Simulation summary

HfSiO4 (space group I41/amd), K on Si's site, with the pure elements as reservoirs
functional: HSE
remark: not checked against measurements
E_form at the VBM (q = -1): 15.43 eV
E_form at the VBM (q = -3): 21.98 eV

ordered AlSb0.75As0.25 (space group P-43m), Br dopant on an As site, ordered alloy, at the chemical-potential limit that minimizes the defect formation energy, μ_Br = -1.66 eV and μ_As = -1.22 eV referenced to the elements
functional: r2SCAN+rVV10 with HSE06 band edges
remark: not checked against measurements
E_form at the VBM (q = +2): 0.48 eV
E_form at the VBM (q = +1): 1.56 eV
E_form at the VBM (q = -2): 6.08 eV
defect formation energy at mid-gap: 1.90 eV

ordered Ga0.125Al0.875N (space group Cm), Li dopant on an Al site, ordered alloy, 2a site coordinated by 4 N at an average distance of 1.90 Å, under the growth conditions most favorable for this defect, Δμ_Li = -0.56 eV and Δμ_Al = -2.23 eV relative to the elemental phases
functional: r2SCAN with HSE06 band edges
remark: a lower state may be missing; not checked against measurements
E_form at the VBM (q = -2): 7.68 eV
defect formation energy at mid-gap: 2.45 eV

stibnite Sb2S3, Na dopant on a Sb site, Wyckoff 4c, CN = 6 (S), d_avg = 2.84 Å, growth conditions minimizing the formation energy, with μ_Na − μ_Na(element) = -2.45 eV and μ_Sb − μ_Sb(element) = -0.8 eV
functional: r2SCAN+rVV10 with HSE06 band edges
remark: not checked against measurements
E_form at the VBM (q = +2): 0.27 eV
E_form at the VBM (q = +1): 0.64 eV

ordered inverse spinel Zn2SnO4 (space group P4122), Ce dopant on a Sn site, optimal growth conditions for doping, Ce at -5.6 eV and Sn at -0.04 eV on a chemical-potential scale where the pure elements are 0
functional: r2SCAN with HSE06 band edges
remark: not checked against measurements
E_form at the VBM (q = 0): 1.71 eV
defect formation energy at mid-gap: 1.71 eV

ordered GeSe0.75S0.25 (space group P-1), Ag interstitial defect, ordered alloy, at the chemical-potential limit that minimizes the defect formation energy, μ_Ag = 0 eV referenced to the element
functional: r2SCAN+rVV10 with HSE06 band edges
remark: a lower state may be missing; not checked against measurements
E_form at the VBM (q = +1): 0.50 eV
E_form at the VBM (q = -1): 2.40 eV
defect formation energy at mid-gap: 1.22 eV

α-Ga2O3 (space group R-3c), Sr dopant on a Ga site, optimal growth conditions for doping, Sr at -5.75 eV and Ga at -3.53 eV on a chemical-potential scale where the pure elements are 0
functional: r2SCAN with HSE06 band edges
remark: not converged with the cell's size; not checked against measurements
E_form at the VBM (q = +3): 2.51 eV
E_form at the VBM (q = +1): 3.76 eV
E_form at the VBM (q = -1): 5.86 eV
defect formation energy at mid-gap: 3.54 eV

MgZn3Se4 (space group P-43m), Cd on Mg's site, an ordered alloy, in the growth that favours it most, with chemical potentials relative to the elements of -1.49 eV for Cd and -2.91 eV for Mg
functional: r2SCAN with HSE06 band edges
remark: not checked against measurements
E_form at the VBM (q = +2): 0.90 eV
E_form at the VBM (q = 0): 0.00 eV
defect formation energy at mid-gap: 0.00 eV

InAl3P4 (space group P-43m), Ni on In's site, an ordered alloy, in the growth that favours it most, with chemical potentials relative to the elements of -0.66 eV for Ni and -0.45 eV for In
functional: r2SCAN with HSE06 band edges
remark: the defect may not keep this charge in a larger cell; not checked against measurements
E_form at the VBM (q = +3): 2.78 eV
E_form at the VBM (q = +2): 2.16 eV

zinc-blende AlAs, Re dopant on an Al site, optimal growth conditions for doping, Re at 0 eV and Al at -1.09 eV on a chemical-potential scale where the pure elements are 0
functional: r2SCAN with HSE06 band edges
remark: not checked against measurements
E_form at the VBM (q = +2): 1.69 eV
E_form at the VBM (q = +1): 2.05 eV
E_form at the VBM (q = 0): 2.89 eV
E_form at the VBM (q = -1): 4.92 eV
E_form at the VBM (q = -2): 7.59 eV
defect formation energy at mid-gap: 2.89 eV

rutile GeO2 (space group P42/mnm), Ca on Ge's site, in the growth that favours it most, with chemical potentials relative to the elements of -6.25 eV for Ca and -3.25 eV for Ge
functional: r2SCAN with HSE06 band edges + a polaron self-interaction correction
remark: not checked against measurements
E_form at the VBM (q = -1): 7.12 eV

monoclinic ZrO2, Se dopant on an O site, Wyckoff position 4e, coordinated by 3 Zr and 1 O at 2.21 Å on average, Δμi = 0 for all elements (elemental references)
functional: HSE
remark: not checked against measurements
E_form at the VBM (q = -2): 16.69 eV

GaAl3P4 (space group P-43m), H on P's site, an ordered alloy, in the growth that favours it most, with chemical potentials relative to the elements of -0.71 eV for H and -1.05 eV for P
functional: r2SCAN with HSE06 band edges
remark: the defect may not keep this charge in a larger cell; an unsure finite-size correction; not checked against measurements
E_form at the VBM (q = -3): 10.80 eV

orthorhombic Ta3N5, Sc dopant on a Ta site, 4c site, 6 N neighbors at an average distance of 2.08 Å, Δμ_Sc = -3.73 eV and Δμ_Ta = -1.68 eV relative to the pure elements
functional: r2SCAN with HSE06 band edges
remark: a lower state may be missing; not checked against measurements
E_form at the VBM (q = +4): 0.91 eV
E_form at the VBM (q = -2): 4.71 eV
defect formation energy at mid-gap: 2.44 eV

α-Al2O3 (space group R-3c), S dopant on an O site, optimal growth conditions for doping, S at 0 eV and O at -3.44 eV on a chemical-potential scale where the pure elements are 0
functional: r2SCAN with HSE06 band edges
remark: an unsure finite-size correction; not checked against measurements
E_form at the VBM (q = +6): -5.68 eV
E_form at the VBM (q = +5): -5.78 eV
E_form at the VBM (q = +4): -4.54 eV

Al7BN8 (space group Cm), interstitial Ag, an ordered alloy, in the growth that favours it most, with chemical potentials relative to the elements of 0 eV for Ag
functional: r2SCAN with HSE06 band edges
remark: a lower state may be missing; not checked against measurements
E_form at the VBM (q = +2): 1.80 eV
E_form at the VBM (q = +1): 2.21 eV
E_form at the VBM (q = 0): 5.83 eV
E_form at the VBM (q = -1): 10.03 eV
defect formation energy at mid-gap: 4.75 eV

ordered In0.5Al0.5P (space group P-4m2), Ti dopant on an In site, optimal growth conditions for doping, Ti at -1.89 eV and In at 0 eV on a chemical-potential scale where the pure elements are 0
functional: r2SCAN with HSE06 band edges
remark: the defect may not keep this charge in a larger cell; not checked against measurements
E_form at the VBM (q = -2): 6.42 eV

hexagonal InN, Pt interstitial defect, μ_Pt − μ_Pt(elemental) = -1.88 eV
functional: r2SCAN with HSE06 band edges
remark: an unsure finite-size correction; a lower state may be missing; the defect may not keep this charge in a larger cell; not checked against measurements
E_form at the VBM (q = +4): 4.72 eV
E_form at the VBM (q = +3): 4.60 eV

orthorhombic YF3 (space group Pnma), interstitial P, in the growth that favours it most, with chemical potentials relative to the elements of 0 eV for P
functional: r2SCAN with HSE06 band edges
remark: a lower state may be missing; not checked against measurements
E_form at the VBM (q = +2): -3.26 eV
E_form at the VBM (q = +1): 1.14 eV
E_form at the VBM (q = 0): 6.60 eV
E_form at the VBM (q = -1): 12.76 eV
E_form at the VBM (q = -2): 20.30 eV
E_form at the VBM (q = -3): 27.62 eV

zinc-blende AlSb, Ag interstitial defect, chemical potentials referenced to the elemental phases
functional: HSE
remark: a lower state may be missing; the guest may have taken a host atom's site; not checked against measurements
E_form at the VBM (q = -1): 3.19 eV

zinc-blende GaAs, F dopant on an As site, optimal growth conditions for doping, F at -3.88 eV and As at -0.9 eV on a chemical-potential scale where the pure elements are 0
functional: r2SCAN with HSE06 band edges
remark: not converged with the cell's size; not checked against measurements
E_form at the VBM (q = -2): 5.41 eV

zeta-Nb2O5, Ag dopant on a Nb site, chemical potentials referenced to the elemental phases
functional: HSE
remark: an unsure finite-size correction; a hybrid suits this metal reservoir poorly; not checked against measurements
E_form at the VBM (q = +6): 5.10 eV

MgZnSe2 (space group P-4m2), Ge on Se's site, an ordered alloy, in the growth that favours it most, with chemical potentials relative to the elements of 0 eV for Ge and -1.66 eV for Se
functional: r2SCAN+rVV10 with HSE06 band edges
remark: an unsure finite-size correction; not checked against measurements
E_form at the VBM (q = +3): 0.68 eV

ordered PbZr0.5Ti0.5O3 (space group R3m), Be dopant on a Zr site, optimal growth conditions for doping, Be at -4.85 eV and Zr at -9.04 eV on a chemical-potential scale where the pure elements are 0
functional: r2SCAN with HSE06 band edges
remark: not checked against measurements
E_form at the VBM (q = -2): 3.56 eV
defect formation energy at mid-gap: -0.31 eV